{"compound": "amorphous InGaZnO4 (cooled at 270 K/ps)", "system": "O atom (bonded to 1 In and 2 Ga; 3.23 Å from the defect) at an O vacancy (charge 0; the missing O was bonded to 1 Ga and 2 Zn; nearest metals Ga at 1.5 Å, Zn at 1.7 Å, Zn at 1.9 Å, Ga at 2.7 Å and Ga at 2.7 Å)", "method": "LAK on r2SCAN geometries", "remark": "such values missed their lab check; a learned potential made the glass; includes a lasting rearrangement of the glass", "¹⁷O quadrupole coupling constant (C_Q) [MHz]": 3.15}